When the $\mathrm{Vac_{O}}^{×}$ defect (next to 1 Ge and 2 Si) in GeSiO$_{4}$ in Cmmm, orthorhombic (biaxial ε$_{∥}$ = +1.6% on (001) ≡ {001}_tet, 24 atoms/cell) is calculated with HSE06@PBE, the calculated largest spacing between adjacent energy levels near the Fermi level is 4.266 eV and the calculated energy gap between occupied and unoccupied states is 4.266 eV.
When SD-Li$_{2}$PNO$_{2}$ is calculated with HSEsol, the calculated largest spacing between adjacent energy levels near the Fermi level is 7.443 eV and the calculated energy gap between occupied and unoccupied states is 7.443 eV.